Computed values

Q: What does r2SCAN give for NiPtScZn (F-43m)?
A: The nearest-neighbour Pt–Zn distance is 2.67 angstrom and the nearest-neighbour Sc–Ni distance is 2.67 angstrom.

Q: What does r2SCAN give for AlRh3 (I4/mmm)?
A: The E_form is -0.52 eV/atom.

Q: What does r²SCAN+rVV10 give for AsCl6CsSr (P312)?
A: The occupation n_5p per Cs atom is 6.0, the Cs 5p-band center vs. VBM (occupied states) is -6.45 eV, the occupation n_4s per As atom is 2.0, the As 4s-band center vs. VBM (occupied states) is -8.80 eV, the occupation n_4p per As atom is 2.2 and the occupation n_3p per Cl atom is 5.6.

Q: What does r2SCAN give for Au8Mg2Y (C2/m)?
A: The mean net atomic charge of Y from Bader analysis is 1.84 e, the mean net atomic charge of Mg from Bader analysis is 1.64 e and the mean net atomic charge of Au from Bader analysis is -0.64 e.